* GaSe2 (space group #1), evaluated at temperature T = 300 K: r2SCAN+rVV10 percentage ratio of third-order to harmonic forces under classical thermal sampling 19, percentage of the inverse lifetime of heat-carrying phonons due to four-phonon collisions 8, wave-like tunneling share of κL in percent 1
* Ba3Ge6O9N4 (space group P3), holes: HSE06 + spin-orbit coupling (remark: The holes are so heavy that they may hop rather than move in bands, which the calculation assumes) thermoelectric power (TEP) at 600 K with doping of 1e+18 per cubic centimetre 793 uV/K, thermoelectric power (TEP) at 600 K with doping of 1e+19 per cubic centimetre 594 uV/K, thermoelectric power (TEP) at 600 K with doping of 1e+20 per cubic centimetre 395 uV/K, thermoelectric power (TEP) at 600 K with doping of 1e+21 per cubic centimetre 192 uV/K
* BeCN2 (space group I-4m2), at 600 K: DFT-r2SCAN frequency ω at which the normalized cumulative κL reaches 50% 183 cm⁻¹, frequency ω at which the normalized cumulative κL reaches 90% 358 cm⁻¹
* wurtzite zinc selenide: DFT-r2SCAN specific heat (300 K) 0.330 J/(g K)
* PdNi7Si8 (space group #2), evaluated at temperature T = 600 K: DFT-r2SCAN (remark: metallic, and in good metals electrons carry most of the heat; the lattice part leaves out scattering by electrons, so may be too high) phonon thermal conductivity along the a axis 3.4 W/mK, phonon thermal conductivity along b 3.4 W/mK, c-axis lattice thermal conductivity 3.2 W/mK
* Pt2RbSe3 (space group #166), free carriers (electrons): HSE06 + spin-orbit coupling thermoelectric power (TEP) at room temperature with doping of 1e+18 per cubic centimetre -476 uV/K, thermoelectric power (TEP) at room temperature with doping of 1e+19 per cubic centimetre -281 uV/K, thermoelectric power (TEP) at room temperature with doping of 1e+20 per cubic centimetre -113 uV/K, thermoelectric power (TEP) at room temperature with doping of 1e+21 per cubic centimetre -29 uV/K
* silver copper sulfide (space group #63): DFT-r2SCAN maximum phonon frequency 362 cm⁻¹, highest LO phonon frequency at Γ 311 cm⁻¹, mean phonon frequency 153 cm⁻¹, Debye temp. (from avg. phonon frequency) 293 K, largest gap in the phonon spectrum 66 cm⁻¹, zero-point energy (ZPE) 28.4 meV atom⁻¹
* La2CoFeO6 (space group R-3): DFT-HSE06 high-frequency dielectric constant 5.73, refractive index 2.39, birefringence Δn 0.052, sub-bandgap reflectance 0.169, electronic polarizability αe 16.9 Å³ per formula unit
* AuLaO (space group #129): DFT-r2SCAN mass-specific isochoric heat capacity at 298 K 0.193 J/(g K)
* lucabindiite (KAs4O6Cl): r2SCAN+rVV10 and r2SCAN main Raman peak position 692 cm⁻¹, percentage share of the strongest Raman line in the spectrum's area 63, Raman scattering efficiency S of the strongest mode 370 ×10⁻⁹ per cm per sr, sum of the scattering efficiencies of all Raman lines 590 ×10⁻⁹ per cm per sr, directionally averaged high-frequency permittivity 3.53
* bismuth tungstate (space group #41), O 1s core-level photoemission, reference: IrO2, in space group 136: DFT-r2SCAN binding energy with respect to the top of the valence band 528.14 eV, chemical shift of the core level -1.86 eV, core-level binding energy shift due to initial-state effects -2.83 eV, core-hole screening contribution to the binding energy shift 0.97 eV
* Sn4RuMg (space group #140): DFT-r2SCAN (1/ρ)(dρ/dT) at room temperature 0.36 % per K, 77 K resistivity 5.6 uOhm cm, lowest 8 nm nanowire resistivity among the three axes at room temperature 23 uOhm cm, current-weighted electron mean free path at room temperature 19 nm, Drude relaxation time at room temperature 24 fs, κel at room temperature from the Wiedemann–Franz relation 22 W/mK